Calculated properties

crystal; space group; case; theory; remark; result
diamond cubic Si; -; (Te_Si–In_Si) defect complex, in its lowest form at each charge; HSE; -; "transition level above valence band (+1/0) 1.06 eV; pressure coefficient of the transition level's height above the valence band (+1/0) -10 meV/GPa; pressure coefficient of the transition level's depth below the conduction band (+1/0) -8 meV/GPa"
theta-Al2O3; -; (N_O–Mg_Al) defect complex, in its lowest form at each charge; DD-r2SCAN; "its two charges lie on unlike sites or axes; not checked against measurements"; "transition level above valence band (+1/0) 2.68 eV; pressure coefficient of the transition level's height above the valence band (+1/0) 0 meV/GPa; pressure coefficient of the transition level's depth below the conduction band (+1/0) 46 meV/GPa"
hexagonal GaN; -; (Zn_Ga–Li_Ga) defect complex, net spin 1 μB at charge 0 and 2 μB at charge -1, in a metastable form at charge -1; r²SCAN; "the spin is unsure; this method missed its lab check"; "transition level above valence band (0/-1) 2.20 eV; transition level below conduction band (0/-1) 0.16 eV"
Al2SbAs; P-4m2; Ni_i, an ordered alloy; r2SCAN+rVV10 with HSE06 band edges; "a lower state may be missing; spin-orbit coupling matters here, and is left out; less sure for a partly filled d or f shell; a charge may not be stable"; "transition level above valence band (+2/+1) 0.01 eV; transition level below conduction band (+2/+1) 1.33 eV"
hexagonal La2O3; P-3m1; Cu_La, net spin 2 μB at charge +2 and 1 μB at charge +1; HISS; "it has rearranged away from the named sites; the same atoms are lower as another defect; the host itself traps this carrier about as well; this method missed its lab check"; "transition level above valence band (+2/+1) 1.09 eV; transition level below conduction band (+2/+1) 4.81 eV"
4H-SiC; P63mc; B on C's site next to a vacancy of Si, on the hexagonal site of C and the hexagonal site of Si, net spin 0 μB at charge +1 and 1 μB at charge 0; r²SCAN; "one charge is never the lowest (negative U); the same atoms are lower as another defect; the spin is unsure; it has rearranged away from the named sites; this method missed its lab check"; "transition level above valence band (+1/0) 1.82 eV; transition level below conduction band (+1/0) 0.78 eV"
bixbyite In2O3; Ia-3; F_i; r2SCAN with HSE06 band edges; "a lower state may be missing; the guest may have taken a host atom's site; the host's gap may be too narrow; the carriers probably lie mostly on the host's atoms"; "transition level above valence band (+1/-1) 1.29 eV; transition level below conduction band (+1/-1) 1.31 eV"
Al8SbAs7; F-43m; S_As, an ordered alloy, on the 24g site with 4 Al neighbours at a mean 2.47 Å; r2SCAN with HSE06 band edges + a hydrogenic model with r2SCAN's band mass; this method missed its lab check; "transition level above valence band (+1/0) 1.62 eV; transition level below conduction band (+1/0) 0.03 eV"
monoclinic HfO2; P21/c; Mg on Hf's site next to W on Hf's site, in its lowest form at each charge; r²SCAN; not checked against measurements; "transition level above valence band (-1/-2) 3.31 eV; pressure coefficient of the transition level's height above the valence band (-1/-2) 22 meV/GPa; pressure coefficient of the transition level's depth below the conduction band (-1/-2) -17 meV/GPa"
bixbyite Y2O3; -; Sn_Y, on the Y site with 6 O neighbours at a mean 2.28 Å, net spin 1 μB at charge 0 and 0 μB at charge -1; DD-r2SCAN; one charge is never the lowest (negative U); "transition level above valence band (0/-1) 4.34 eV; transition level below conduction band (0/-1) 2.48 eV"
β-Ga2O3; C2/m; (Zn_Ga–Cl_O) defect complex, in its lowest form at each charge; HSEsol; not checked against measurements; "transition level above valence band (+1/0) 0.49 eV; pressure coefficient of the transition level's height above the valence band (+1/0) -14 meV/GPa; pressure coefficient of the transition level's depth below the conduction band (+1/0) 58 meV/GPa"
InAl3P4; P-43m; Bi_P, an ordered alloy; r2SCAN with HSE06 band edges; "spin-orbit coupling matters here, and is left out; the host's gap may be too narrow"; "transition level above valence band (+1/0) 0.36 eV; transition level below conduction band (+1/0) 2.04 eV"
α-quartz SiO2; P3_221; (Mg_Si–Ga_Si) defect complex, in its lowest form at each charge; r²SCAN; "the pair may not be bound; its two charges lie on unlike sites or axes; not checked against measurements"; transition level above valence band (-1/-2) 2.41 eV
monoclinic ZrO2; -; Mg_Zr, net spin 0 μB at charge 0 and 1 μB at charge -1; DD-r2SCAN; one charge is never the lowest (negative U); "transition level above valence band (0/-1) 1.85 eV; transition level below conduction band (0/-1) 4.16 eV"
Ga7AlAs8; F-43m; Rh_Al, an ordered alloy; G0W0@r2SCAN + r2SCAN relaxation energies; "spin-orbit coupling matters here, and is left out; less sure for a partly filled d or f shell; a charge may not be stable; a lower state may be missing; not converged with the cell's size; not checked against measurements"; transition level above valence band (+2/+1) 0.09 eV
InAlP2; P-4m2; Ir_Al; G0W0@r2SCAN + r2SCAN relaxation energies; "spin-orbit coupling matters here, and is left out; less sure for a partly filled d or f shell; a lower state may be missing; not converged with the cell's size; not checked against measurements"; "transition level above valence band (+1/0) 0.80 eV; transition level above valence band (0/-1) 1.38 eV"
wurtzite AlN; P6_3mc; (H_i–Zn_Al) defect complex, net spin 1 μB at charge +1 and 0 μB at charge 0; HISS; this method missed its lab check; "transition level above valence band (+1/0) 0.39 eV; transition level below conduction band (+1/0) 6.22 eV"
BN; F-43m; Cr_B, net spin 3 μB at charge 0 and 4 μB at charge -1; HISS; this method missed its lab check; "transition level above valence band (0/-1) 4.64 eV; transition level below conduction band (0/-1) 2.01 eV"
alpha-quartz GeO2; P3121; Au on Ge's site; r2SCAN with HSE06 band edges; "not converged with the cell's size; spin-orbit coupling matters here, and is left out; less sure for a partly filled d or f shell; a charge may not be stable; the host's gap may be too narrow"; "transition level above valence band (+2/+1) 1.39 eV; transition level below conduction band (+2/+1) 4.10 eV"
3C-GaP; -; Ta_Ga, net spin 2 μB at charge 0 and 1 μB at charge -1; r²SCAN; "the spin is unsure; this method missed its lab check"; "transition level above valence band (0/-1) 1.82 eV; transition level below conduction band (0/-1) 0.02 eV"
an adatom of vanadium on free-standing monolayer 2H-MoS2; -; -; HSE; "a charge is only barely stable; such values missed their lab check"; "transition level above valence band (+2/+1) 0.10 eV; transition level below conduction band (+2/+1) 2.12 eV; transition level relative to the vacuum level (+2/+1) -6.28 eV"
β-Si3N4; P6_3/m; (Si_N–Al_Si) defect complex, on the N site with 3 Si neighbours at a mean 1.73 Å, net spin 0 μB at charge 0 and 1 μB at charge -1, in a metastable form at charge -1; r²SCAN; "one charge is never the lowest (negative U); the pair isn't bound at some charges; this method missed its lab check"; "transition level above valence band (0/-1) 3.56 eV; transition level below conduction band (0/-1) 1.43 eV"
B-Nb2O5; -; W_i; G0W0@r2SCAN + r2SCAN relaxation energies; "a lower state may be missing; spin-orbit coupling matters here, and is left out; less sure for a partly filled d or f shell; an unsure finite-size correction; the host's gap is unsure; the guest may have taken a host atom's site; not converged with the cell's size; not checked against measurements"; transition level above valence band (+6/+4) 2.63 eV
Ga adatom on free-standing monolayer 2H-WSe2; -; -; rev-vdW-DF2; such values missed their lab check; "transition level above valence band (+1/0) 1.07 eV; transition level below conduction band (+1/0) 0.53 eV; transition level relative to the vacuum level (+1/0) -4.24 eV; transition level above valence band (0/-1) 1.82 eV; transition level below conduction band (0/-1) -0.22 eV; transition level relative to the vacuum level (0/-1) -3.50 eV"